First-principles data

Compound  System  Functional  Remark  Result
fluorinated m-HfO2(001) with 7.6 bridging F/nm²  C atom (bonded to 3 H and Si; one of 3 alike) of intact adsorbed SiMe3Cl, coverage = 0.95/nm2  HSE06 ΔSCF on r2SCAN+rVV10 geometries  not checked against measurements; one of several forms of this termination; the surface is metastable, as it has a lower form; at best metastable, as a reacted form is lower  ΔEB(C 1s) relative to C bound to one Si and 3 H in gaseous (CH3)3SiCl -0.16 eV
amorphous SiO2 with 4.1 OH per nm²  C atom (in C8H20HfN2; bonded to 2 H, N and C; one of 4 alike) of the adsorbed product of the step O-H* + O-Hf(NEt2)3* → (O)2Hf(NEt2)2* + HNEt2 (earlier: Hf(NEt2)4 binds at O-H and loses NEt2 as HNEt2), coverage 0.69 per nm²  HSE06 ΔSCF on r2SCAN+rVV10 geometries  not checked against measurements; one small patch, and a learned potential made the glass; the surface is metastable, as it has a lower form; the product may have lower forms  core-level C 1s binding-energy shift (relative to C bonded to 2 H, N and C in gaseous Hf(NEt2)4, a mean over 8 such atoms) -0.08 eV